DFT results

DFT (PBEsol) gives ordered Mg0.2Zn0.8S (space group R3m) (-3.6% uniaxial strain along [11-20]) an atomic volume of 19.6 A^3/atom.
DFT (PBE) predicts that ZnNiPCl (space group I-4m2) has an E_f of -0.18 eV atom⁻¹.
CHGNet 0.3.0 (machine-learned potential) predicts that manganese distannide (MnSn2) (space group I4/mcm) (remark: without LO-TO splitting) has a top zone-centre optical mode of 161 cm^-1.
DFT (PBE) predicts that Co2GeSi (space group P21/m) has a DOS within ~0.2 eV of E_F of 0.560 states/eV per atom, a near-E_F spin polarization of -26.36 % and a largest on-site spin moment of 0.385 μB.
PET-OMat-S (machine-learned potential) gives Fe7Co5Ni2 (space group P2/m) (+2% biaxial strain in the (001) plane) an atomic volume of 11.7 A^3/atom.
PBE+D3(BJ) predicts that ordered MoSSe0.25Te0.75 (space group Cm) (-1.6% biaxial strain in the (100) plane) (remark: doubtful: the gap is so narrow that the bands may be inverted) has a hole conductivity effective mass (directional harmonic mean) of 1.217 m_0.
r2SCAN meta-GGA predicts that Co3Cu3Cd2N2 (space group P-4m2) (+2.4% biaxial strain in the (001) plane, other dimensions held) has a computed band gap of 0.00 eV.
DFT (PBEsol) predicts that FePt2Ni (space group P4/mmm) has a near-E_F spin polarization of -52.12 % and a largest on-site spin moment of 3.191 μB.
SevenNet-l3i5 (machine-learned potential) predicts that ordered Rb0.5Li0.5TaO3 (space group R3m) (remark: without LO-TO splitting) has a top zone-centre optical mode of 901 cm^-1.
DFT (PBE) predicts that Ti3Bi (space group P63/mmc) (-1% biaxial strain in the (0001) plane) has an a-axis lattice constant of 5.941 angstrom, a c-axis length of 4.872 angstrom, a D_calc of 7.863 g/cm3, a mean NN distance of 2.864 angstrom, a minimum distance from Ti to its nearest neighbors of 2.828 angstrom and a longest Ti–X distance (X = first-shell neighbor) of 3.114 angstrom.
rVV10 predicts that ScAlBN3 (space group P-3m1) has a DOS within ~0.4 eV of E_F of 0.401 states/eV per atom.
DFT-LDA gives RuFe3C4 (space group R3) an a-axis lattice constant of 5.839 angstrom, a c-axis length of 6.977 angstrom, a D_calc of 7.658 g/cm3, a mean NN distance of 1.874 angstrom, a minimum distance from Ru to its nearest neighbors of 1.960 angstrom and a longest Ru–X distance (X = first-shell neighbor) of 2.009 angstrom.
PET-OMat-S (machine-learned potential) gives TaVC (space group P3m1) an atomic volume of 12.5 A^3/atom.
DFT (PBE) gives sodium bismuth disulfide (NaBiS2) (space group R-3m) (-0.5% biaxial strain in the (0001) plane) (remark: without LO-TO splitting) a top zone-centre optical mode of 249 cm^-1.
DFT (PBEsol) predicts that SnSrTi2O6 (space group Amm2) has an electron effective mass m* of 0.79 m_0.
optB88-vdW gives InBN2 (space group P3m1) (remark: doubtful: it includes the strain energy of another functional's geometry) an E_f of 0.46 eV atom⁻¹.